Computed values

Formula	Space group	System	Method	Ionization potential [eV]
K2ZnF4	I4/mmm	(100) surface, 10.2 Å film	r²SCAN	6.0
PbMnBr4	P2/m	atomically thin sheet, 2 monolayers	HLE16	8.5